Calculations on dried amorphous SiO2 with strained, exposed Si sites, 1.4 free OH/nm² and adsorbed Si2Cl6 (not dissociated, surface concentration 0.69E14 cm-2) with HSE06-D3//r²SCAN+rVV10 (remark: the same calculation in r2SCAN+rVV10 missed its lab check; one small patch, and a learned potential made the glass; the surface is metastable, as it has a lower form; at best metastable, as a reacted form is lower in r2SCAN+rVV10) yield an adsorption energy (negative if bound) of -0.95 eV.